We ran DFT-r2SCAN on Cu$_{2}$SiTe$_{3}$ [Imm2, No. 44] and found that its density is 5.720 g/cm³, its mean distance to the nearest neighbour is 2.537 Å, its lattice constant a is 4.229 Å, its lattice constant b is 12.50 Å, its lattice constant c is 5.908 Å and its mean distance from the Te site to its 4 nearest neighbours is 2.568 Å. Experiment gives Cu2SiTe3 (cubic) a density of 5.47 g/cm³ (possibly tetragonal).